KMgSbBr4Cl2 in C2 | DFT-PBEsol | transverse speed of sound in a polycrystal 1.300 km/s | elastic Debye temperature 136.0 K
Sc9ZrIn2 in P4/mmm | DFT-HSE06 | density of states within about 0.4 eV of the Fermi level 0.948 states/eV per atom | shear modulus (Hill average) 35.23 GPa | Young's modulus (Hill average) 89.61 GPa | elastic constant C11 95.64 GPa | elastic constant C12 49.12 GPa | elastic constant C13 52.45 GPa
Ta$_{2}$MoN$_{3}$ in No. 187, (11$\bar{2}$0) surface plane, d$_{slab}$ = 8.7 Å | DFT-r2SCAN | work function 4.55 eV
LaLu3W6O24 in P1 | DFT-PBEsol | formation energy -2.66 eV per atom
TaNb$_{2}$Si$_{2}$Ge$_{4}$ in No. 1 | PET-OMAD-S (machine-learned potential) | volume 15.4 Å³ per atom
ordered CdS$_{0.125}$Se$_{0.375}$Te$_{0.5}$ in No. 156, P$_\text{Se}$ center (site 2 of 3), sublattice concentration 1/9 | MACE-MPA-0 (machine-learned potential) | substitution energy 1.30 eV
AuSb$_{2}$S$_{2}$ in No. 2, Zn$_\text{Au}$ center, sublattice concentration 1/6 | r²SCAN+rVV10 | density of states within about 0.4 eV of the Fermi level 0.205 states/eV per atom
ordered Sc$_{0.25}$In$_{0.25}$Ga$_{0.25}$Al$_{0.25}$N in No. 6 | r²SCANh | computed band gap 2.91 eV
Rb$_{2}$TcCl$_{2}$I$_{4}$ in No. 12 | r²SCAN-L | density of states within about 0.2 eV of the Fermi level 1.436 states/eV per atom
WZnAl2 in I-4m2, (100) surface, 7.4 Å film | DFT-HSE06 (remark: doubtful: it includes the strain energy of another functional's geometry) | surface energy 2.42 J/m²
VAl$_{12}$ in No. 204, Ge$_\text{Al}$ center, sublattice concentration 1/24 | DFT (LDA) (remark: doubtful: it includes the strain energy of another functional's geometry) | substitution energy -0.02 eV
Bi$_{2}$Pd in No. 205 | MS-PBEl | density of states within about 0.4 eV of the Fermi level 0.452 states/eV per atom